Computed values

1. monoclinic Sr$_2$RuNbO$_6$ (C2/m, #12), +2% [010] uniaxial strain: PBE computed electronic band gap 0.00 eV